Simulation summary

HSE12s predicts that GaAl4AsSb4 (space group Cm) has a calculated minimum direct band gap of 1.650 eV. LMBJ gives K2PbCd2Te4 (space group C2/m, no. 12) a calculated minimum direct band gap of 1.909 eV. TPSSh predicts that C10H6Se2 (space group P-1) (at 0.5 GPa) has a calculated minimum direct band gap of 3.038 eV. HSE gives SrPdCl6 (space group R-3m, no. 166) (remark: doubtful: it relaxed to a cell whose proportions differ from the given one's by over 8%) a calculated minimum direct band gap of 2.472 eV. evGW0@r²SCAN predicts that Se2F (space group C2/m, no. 12) has a calculated minimum direct band gap of 1.341 eV. HSE06+D3(BJ) predicts that HfZr2S3Se3 (space group Cm, no. 8) (-0.8% isotropic strain within the (001) plane) has a calculated minimum direct band gap of 1.521 eV. rev-vdW-DF2 predicts that CuNCO (space group P2_1/m, no. 11) (-1.5% isotropic strain within the (001) plane) (remark: doubtful: it relaxed to a cell whose proportions differ from the given one's by over 8%) has a calculated minimum direct band gap of 2.744 eV. rev-vdW-DF2 gives LuAgMo2O8 (space group P-3m1, no. 164) (external pressure of 20 GPa) a calculated minimum direct band gap of 2.664 eV. Measurements on LuAgMo2O8 (scheelite-type, I41/a) at ambient pressure find a band gap of 3.08 eV.